Simulation summary

1. La2Zr2O7 (space group C2/m), N-for-O substitution (N_O), lattice site 4i, frac. coords [0.44, 0, 0.72]: r²SCAN with HSE06 band edges unpaired electrons (charge +2) 1, unpaired electrons (charge +1) 0.00, unpaired electrons (charge 0) 1, unpaired electrons (charge -1) 0.00
2. Zn4BeS5 (space group I-4m2), Li-for-Be substitution (Li_Be): r²SCAN with HSE06 band edges (remark: further charges may be stable) unpaired electrons (charge 0) 1, unpaired electrons (charge -1) 0.00
3. Ca3SiO (space group Pm-3m), (110) surface, ending in half a plane of Ca over CaSiO: r²SCAN (remark: The ionisation energy lies outside the usual range, so it may be wrong) surface energy 0.8 J/m2
4. BaMo6S8 (space group R-3), dilute Cu solute: r²SCAN (remark: it replaces Ba) heat of solution at saturation 1.45 eV, change of volume -4.7 Å³ per solute atom
5. AgZn3GaS5 (space group P1), vacant Ag site (Va_Ag), Wyckoff position 1a (0.5, 0.13, 0.4): r²SCAN with HSE06 band edges (remark: further charges may be stable) unpaired electrons (charge 0) 1, unpaired electrons (charge -1) 0.00
6. FeB2O4 (space group P-1), (001) surface, ending in O over B: r²SCAN+U filled surface states above valence top 0.19 eV, empty surface states below conduction bottom 0.27 eV, tensile surface stress averaged over directions 0.0 N/m
7. HgCd2SeS2 (space group Cmc21), interstitial H, in the growth that favours it most: r²SCAN+rVV10 with HSE06 band edges formation energy with Fermi level in mid gap 1.02 eV
8. low quartz (SiO2), Hf–N complex (Hf_Si–N_O): PBE0 transition level above valence band (+2/+1) 1.80 eV, transition level above valence band (+1/0) 2.14 eV, transition level above valence band (0/-1) 4.11 eV
9. Al4SnO7 (space group Pmn21), (110) surface, ending in Al over O, from the bulk band edges: r²SCAN electron affinity 3.1 eV
10. Ca3Ti2O7 (space group Cmc21), neutral Ca vacancy, site 8b at 0.19 0.24 0.08, Ca-rich: r²SCAN formation energy 9.3 eV
11. Ni2TaGa (space group Fm-3m), (111) surface, ending in Ga over Ni: r²SCAN work function 4.6 eV
12. M'-type TmTaO4, (010) surface, 2 O termination above Tm, from the bulk band edges: r²SCAN (remark: 4f levels left out) ionization energy 8.1 eV
13. GeS2 (space group P4_2/nmc), F-for-S substitution (F_S): r²SCAN+rVV10 with HSE06 band edges zero phonon line (hole capture at charge -1) 1.35 eV, relaxation energy (hole capture at charge -1) 0.54 eV, mean phonon energy (hole capture at charge -1) 25 meV, lower bound on the Huang Rhys factor (hole capture at charge -1) 21.6, classical barrier to nonradiative capture (hole capture at charge -1) 0.31 eV, emission peak if radiative (hole capture at charge -1) 0.82 eV
14. 2H-WS2 (space group P6_3/mmc), Re–vacancy complex (Re_W–Va_W): r²SCAN (remark: Re_W–v_W(-3) may not be converged) transition level above valence band (-2/-3) 1.21 eV
15. TlH2PO4 (space group P21/c), (001) surface, ending in O over H, O and Tl: r²SCAN calculated gap at face 4.72 eV
16. Mo2IrB2 (space group Pnnm), (010) surface, B termination above Ir: r²SCAN work function 5.2 eV